Simulation summary

Within r2SCAN+D3(BJ), a P-on-Te substitution in rhombohedral PtTe (space group R-3m) (1 out of 26) is found to have a lattice constant a of 3.943 Å, a lattice constant c of 20.22 Å, a mean distance from the doped site to its 3 nearest neighbours of 2.266 Å and a change in volume per atom of -0.545 %.